crystal & space group & system & theory & remark & interaction energy of the pair (negative for attraction) [eV] \\
\hline
Al1 Rh5 Ta2 & P4/mmm, tetragonal & large pair separation & MS-B86bl & doubtful: it includes the strain energy of another functional's geometry & 0.784 \\